[r2SCAN+rVV10//rev-vdW-DF2] CH3OH adsorbed on Al/Cu-terminated η2-CuAl(001) (axes b < c < a) (remark: the same calculation in rev-vdW-DF2 missed its lab check on binding energies): ΔG_ads (harmonic approximation, 200 °C, 10 Pa) = 0.09 eV, ΔG_ads (harmonic approximation, 300 °C, 10 Pa) = 0.33 eV, ΔG_ads (harmonic approximation, 400 °C, 10 Pa) = 0.56 eV
[rev-vdW-DF2] AlH2Cp adsorbed on Al-terminated NiAl(100) (remark: this method missed its lab check on binding energies; an adsorbate's ring lies on the surface, and has nearly left its metal): ΔG_ads (harmonic approximation, 200 °C, 10 Pa) = -1.92 eV, ΔG_ads (harmonic approximation, 300 °C, 10 Pa) = -1.60 eV, ΔG_ads (harmonic approximation, 400 °C, 10 Pa) = -1.27 eV
[rev-vdW-DF2] CH2CHNH2* on Al-terminated Ni2Al3(10-11) (remark: this method missed its lab check on binding energies): ΔG_ads (harmonic approximation, 200 °C, 10 Pa) = -0.88 eV, ΔG_ads (harmonic approximation, 300 °C, 10 Pa) = -0.60 eV, ΔG_ads (harmonic approximation, 400 °C, 10 Pa) = -0.31 eV